First-principles data

## clean Al(111) surface, adsorbed product of the step WF5* → WF4* + F* (earlier: WF6 dissociates at its bond to F), adsorption density 0.91 nm⁻²
r²SCAN on r²SCAN+rVV10 geometries results
remark: not fully relaxed in its magnetic state; may be in another magnetic state; the product may have lower forms
work function with the adsorbate: 4.39 eV